Computed values

We ran rev-vdW-DF2 on VSnS2Se2 (space group No. 6) ((100) plane strained biaxially by +1.5%) and found that its lattice constant a is 5.671 Å, its lattice constant b is 3.579 Å, its lattice constant c is 6.576 Å, its density is 4.875 g/cm³, its mean distance to the nearest neighbour is 2.456 Å and its shortest distance from Se to its first shell of neighbours is 2.412 Å. We ran PET-OMat-S (machine-learned potential) on TaCo (space group No. 166) (remark: doubtful: the cell is unstable against strain in DFT) and found that its shear modulus (Hill average) is 22.12 GPa, its Young's modulus (Hill average) is 63.72 GPa, its Poisson's ratio (Hill average) is 0.440, its longitudinal speed of sound in a polycrystal is 3.916 km/s, its transverse speed of sound in a polycrystal is 1.279 km/s and its elastic Debye temperature is 176.8 K. When SnSiTe3 (space group No. 162) ((0001) plane strained biaxially by +0.75%) is calculated with r2SCAN+rVV10, the calculated band gap is 0.00 eV. We ran r²SCAN on ScHfSb (space group No. 129) and found that its density of states within about 0.2 eV of the Fermi level is 0.773 states/eV per atom, its shear modulus (Hill average) is 39.97 GPa, its Young's modulus (Hill average) is 105.0 GPa, its elastic constant C11 is 119.0 GPa, its elastic constant C12 is 76.25 GPa and its elastic constant C13 is 72.56 GPa. We ran HSE06 on B3Al5As3Bi5 (space group No. 160) (remark: doubtful: it includes the strain energy of another functional's geometry) and found that its energy of formation is 0.24 eV per atom. We ran mTASK on Fe2Pt3Pd7 (space group C2/m) (+5.4% shear strain between [010] and [100]) and found that its density of states within about 0.4 eV of the Fermi level is 0.722 states/eV per atom, its spin polarisation near the Fermi level is -27.84 % and its largest spin moment on one atom is 3.716 μB. We ran r²SCAN on Ir5Cu (space group No. 123) and found that its density of states within about 0.2 eV of the Fermi level is 0.894 states/eV per atom, its shear modulus (Hill average) is 180.2 GPa, its Young's modulus (Hill average) is 454.9 GPa, its elastic constant C11 is 623.8 GPa, its elastic constant C12 is 165.7 GPa and its elastic constant C13 is 221.8 GPa. When Nb3S2Te4 (space group P3m1) is calculated with rev-vdW-DF2, the density of states within about 0.2 eV of the Fermi level is 1.166 states/eV per atom. When LaCoAs2 (space group No. 129) is calculated with HSE06, the density of states within about 0.2 eV of the Fermi level is 0.357 states/eV per atom, the spin polarisation near the Fermi level is 3.25 % and the largest spin moment on one atom is 0.770 μB. We ran r2SCAN+rVV10 on cobalt(III) chloride (space group No. 162) and found that its volume is 20.1 Å³ per atom. When Sb2S2Se (space group No. 166) is calculated with HSEsol, the mean electron mass is 0.19 electron masses. When Ti5Co4Al (space group P4/mmm) (-3% biaxial strain in the (110) plane) is calculated with AM05 (remark: doubtful), the net moment is 0.16 μB per atom. We ran PBEsol on Mn4CoIr3 (space group No. 139) and found that its elastic constant C11 is 413.0 GPa, its elastic constant C12 is 90.32 GPa, its elastic constant C13 is 208.9 GPa, its elastic constant C33 is 304.7 GPa, its elastic constant C44 is 155.3 GPa and its Poisson's ratio (Hill average) is 0.322. When PbCdTe2 (space group No. 12) is calculated with r²SCAN, the density of states within about 0.4 eV of the Fermi level is 0.125 states/eV per atom. When Sr3NiN2O (space group P4/mmm) is calculated with HSE06, the net moment is 0.00 μB per atom. We ran r²SCAN on Rb2KHg3Sb2 (space group No. 166) and found that its calculated band gap is 0.00 eV. When Ta5Ga6 (space group No. 65) is calculated with r²SCAN, the lattice constant a is 4.461 Å, the lattice constant b is 27.97 Å, the lattice constant c is 2.848 Å, the density is 12.36 g/cm³, the mean distance to the nearest neighbour is 2.626 Å and the shortest distance from Ga to its first shell of neighbours is 2.415 Å. We ran rVV10 on PbSnSeTe (space group No. 38) (remark: doubtful: the gap is so narrow that the bands may be crossed or inverted) and found that its calculated smallest direct gap is 0.372 eV. When YScH2ClI3 (space group No. 156) is calculated with HSE06+D3, the calculated band gap is 3.03 eV. We ran r2SCAN+rVV10 on 1T-tin diselenide (space group No. 164) and found that its hole mass (harmonic mean over directions) is 0.925 m_e. When Y3Tl (space group No. 221) ((111) plane strained biaxially by +0.75%) is calculated with HSE06, the calculated band gap is 0.00 eV. When LuTaSe4 (space group No. 13) is calculated with r²SCAN, the energy of formation is -1.23 eV per atom. When Ag2CdSnSe4 (space group No. 42) is calculated with PET-OMat-S (machine-learned potential), the volume is 28.9 Å³ per atom. When Ag4CuIn (space group No. 216) is calculated with PBEsol (remark: without LO-TO splitting), the top optical phonon is 285 cm⁻¹.